Simulation summary

## C3H6Cl4N3O2P3 [Cmc21]
r2SCAN+rVV10 shifted to the HSE06 gap results
a-axis refractive index at 589 nm: 1.69
refractive index along the b axis at 589 nm: 1.68
index of refraction for c-polarized light (589 nm): 1.70

## triclinic C₁₄H₈N₆S₂ [P1̄]
r2SCAN+rVV10 shifted to the HSE06 gap results
refractive index n for 589 nm light polarised at 37° to the c axis: 1.87
index of refraction at 32° to the b-axis for a wavelength of 589 nm: 2.02
index of refraction at 589 nm along a principal axis tilted 23° from a: 2.21

## KAgPuS3 [P21/m]
r2SCAN+rVV10 shifted to the HSE06 gap results
index of refraction at 589 nm along a principal axis tilted 29° from a: 2.38
refractive index n for 589 nm light polarised at 44° to the c axis: 2.75
refractive index along the b axis at 589 nm: 2.94

## trigonal Ca₂O(OH)₂ [P3̄m1]
r2SCAN+rVV10 shifted to the HSE06 gap results
no(589 nm): 1.68
index of refraction for c-polarized light (589 nm): 1.67

## β-copper(II) pyrovanadate [C2/c]
r2SCAN shifted to the HSE06 gap results
refractive index at 589 nm nearly normal to the bc plane: 1.98
refractive index along the b axis at 589 nm: 2.25
refractive index n for 589 nm light polarised at 7° to the c axis: 2.26
measured: refractive index = 2.055 (β, at 589 nm)

## monoclinic K₂SnI₂Cl₂ [C2/m]
r2SCAN+rVV10 shifted to the HSE06 gap results
refractive index at 589 nm nearly normal to the bc plane: 1.92
refractive index n for 589 nm light polarised at 9° to the c axis: 2.22
refractive index along the b axis at 589 nm: 2.23

## triclinic C₁₄H₃₂Br₆P₂Se [P1̄]
r2SCAN+rVV10 shifted to the HSE06 gap results
index of refraction at 589 nm along a principal axis tilted 34° from a: 1.77
refractive index n for 589 nm light polarised at 40° to the c axis: 1.99
index of refraction at 13° to the b-axis for a wavelength of 589 nm: 2.01

## orthorhombic Sr₂PdO₃ [Immm]
r2SCAN shifted to the HSE06 gap results
a-axis refractive index at 589 nm: 2.08
refractive index along the b axis at 589 nm: 2.30
index of refraction for c-polarized light (589 nm): 2.31

## orthorhombic Pb₆Sb₆S₁₇ [P2₁2₁2]
r2SCAN shifted to the HSE06 gap results
a-axis refractive index at 589 nm: 3.48
refractive index along the b axis at 589 nm: 4.01
index of refraction for c-polarized light (589 nm): 4.04

## orthorhombic CsKPbO₃ [Cmcm]
r2SCAN shifted to the HSE06 gap results
a-axis refractive index at 589 nm: 1.91
refractive index along the b axis at 589 nm: 1.95
index of refraction for c-polarized light (589 nm): 2.00

## tetragonal GeSiS₄ [I4̄]
r2SCAN shifted to the HSE06 gap results
no(589 nm): 2.42
index of refraction for c-polarized light (589 nm): 2.35

## monoclinic Ca₂ErPaSb₄ [P2/m]
r2SCAN+rVV10 shifted to the HSE06 gap results
refractive index n at 589 nm for polarisation normal to (100): 3.33
refractive index along the b axis at 589 nm: 3.61
index of refraction for c-polarized light (589 nm): 3.38

## monoclinic Ca₂H₃B₅O₁₁ [C2]
r2SCAN shifted to the HSE06 gap results
refractive index n for 589 nm light polarised at 61° to the c axis: 1.61
refractive index along the b axis at 589 nm: 1.62
index of refraction at 589 nm along a principal axis tilted 24° from a: 1.66
measured: Ca2H3B5O11 (tyretskite, P-1): refractive index = 1.637 (at 589 nm, least principal value)

## YCrF6 [C2/m]
r2SCAN+U+rVV10 shifted to the HSE06 gap results
refractive index along the b axis at 589 nm: 1.51
refractive index n for 589 nm light polarised at 32° to the c axis: 1.56
index of refraction at 589 nm along a principal axis tilted 44° from a: 1.59

## orthorhombic RbLuSiS₄ [Pnma]
r2SCAN+rVV10 shifted to the HSE06 gap results
a-axis refractive index at 589 nm: 2.19
refractive index along the b axis at 589 nm: 2.22
index of refraction for c-polarized light (589 nm): 2.26

## W2OF8 [P2/c]
r2SCAN+U+rVV10 shifted to the HSE06 gap results
refractive index at 589 nm approximately along c*: 1.72
refractive index along the b axis at 589 nm: 1.97
index of refraction at 589 nm along a principal axis tilted 7° from a: 2.82

## orthorhombic KNb₃O₆(SeO₃)₂ [Pbcm]
r2SCAN shifted to the HSE06 gap results
a-axis refractive index at 589 nm: 2.12
refractive index along the b axis at 589 nm: 2.04
index of refraction for c-polarized light (589 nm): 2.15

## Y2HfO5 [P21/c]
r2SCAN shifted to the HSE06 gap results
index of refraction at 589 nm along a principal axis tilted 33° from a: 1.99
refractive index along the b axis at 589 nm: 2.00
refractive index n for 589 nm light polarised at 48° to the c axis: 2.03

## tetragonal Ag₂PbSeS [I4cm]
r2SCAN shifted to the HSE06 gap with spin–orbit coupling results
no(589 nm): 4.26
index of refraction for c-polarized light (589 nm): 3.80

## CaMg2S3 [P-3m1]
r2SCAN shifted to the HSE06 gap results
no(589 nm): 2.27
index of refraction for c-polarized light (589 nm): 2.28

## orthorhombic SrPbHf₂O₆ [Imm2]
r2SCAN shifted to the HSE06 gap results
a-axis refractive index at 589 nm: 2.21
refractive index along the b axis at 589 nm: 2.23
index of refraction for c-polarized light (589 nm): 2.23

## triclinic C₂₈H₂₂Cd₃O₂₀P₄ [P1̄]
r2SCAN+rVV10 shifted to the HSE06 gap results
index of refraction at 22° to the b-axis for a wavelength of 589 nm: 1.63
refractive index at 589 nm nearly normal to the bc plane: 1.83
refractive index n for 589 nm light polarised at 24° to the c axis: 1.97

## C4H18Cl2CuN10O2 [P-1]
r2SCAN+rVV10 shifted to the HSE06 gap results
index of refraction at 589 nm along a principal axis tilted 9° from a: 1.51
index of refraction at 8° to the b-axis for a wavelength of 589 nm: 1.69
refractive index at 589 nm approximately along c*: 1.75

## trigonal Rb₃H₂I [P3̄m1]
r2SCAN+rVV10 shifted to the HSE06 gap results
no(589 nm): 1.70
index of refraction for c-polarized light (589 nm): 1.73